| compound | space group | case | functional | remark | result |
|---|---|---|---|---|---|
| V4CoOs3 | Im-3m | - | r2SCAN meta-GGA | doubtful | bulk elastic modulus 275 GPa |
| tetragonal NbNiSi₂(100) surface | P4/nmm, #129 | t_film = 5.3 Å | GGA-PBEsol | - | electronic density of states near the Fermi level (within about 0.2 eV) 0.855 states/eV per atom; largest atomic spin magnetic moment 0.000 μB |
| rhombohedral W₂Co₃Cu₃ | R32, #155 | - | EAM (force field) | - | C11 -75.07 GPa; C12 423.2 GPa; C13 112.5 GPa; C33 238.7 GPa; C44 -133.6 GPa; maximum zone-centre vibrational frequency of the computational cell 327.8 1/cm |
| monoclinic Hf₂S₃(010) surface | C2/m, #12 | t_film = 5.3 Å | GGA-PBEsol | - | electronic density of states near the Fermi level (within about 0.2 eV) 0.493 states/eV per atom |